crystal  symmetry  system  functional  remark  rigid ΔW_sep per As atom (doped minus pure crystal) [eV]  rigid-block cohesive strength estimated at the separation of maximum traction in r2SCAN [GPa]  estimated change in peak cohesive stress (σ_max − σ_max,pure)/σ_max,pure at the r2SCAN peak-traction opening [%]
AlN  P6₃mc  cleavage along a (10-10) plane doped with As at N sites, WZ phase, As coverage of the plane 1.62 nm⁻² = 1 per 4 primitive surface cells, cell charge q = 0, interlayer distance at the cut 1.79 Å, both surfaces Al–N terminated  PBEsol on rescaled r2SCAN geometries  not checked against measurements  -2.10  39.2  -7.0